DFT results

Y3Rh2Ag (space group P4/mmm), on the lattice of Sc3Rh2Ag | DFT-HSE06 | average DOS within approximately ±0.2 eV of the Fermi level 0.354 states/eV per atom
BaSnF6 (barium hexafluorostannate) (space group #166), ε_[11-20] = -2%, uniaxial | DFT-HSE06 | calculated smallest valence-to-conduction band gap at the same k-point 7.618 eV | strain-induced change in total energy 1.061 meV per atom | uniaxial stress (tension positive) -1.106 GPa